Computed values

HSE06 gives BaZnO2 (P3121) a formation energy of -2.1 eV atom⁻¹.
r2SCAN+U gives Cr7Ba8AsF40 (P1) a formation energy of -3.5 eV atom⁻¹.
r2SCAN predicts that ZrAl4C4 (P-3m1) has a formation energy of -0.4 eV atom⁻¹.
PBEsol gives Ca2InN (Cmcm) a formation energy of -0.8 eV atom⁻¹.
r2SCANh gives TiCu2Se3 (C2/m) a formation energy of -0.8 eV atom⁻¹.
r2SCAN+rVV10 gives ZnPd15La16Sb32 (I-42m) a formation energy of -1.0 eV atom⁻¹.
r2SCAN predicts that CaCo2B2 (I4/mmm) has a formation energy of -0.3 eV atom⁻¹.
r2SCAN predicts that In3Ti7 (C2/m) has a formation energy of -0.2 eV atom⁻¹.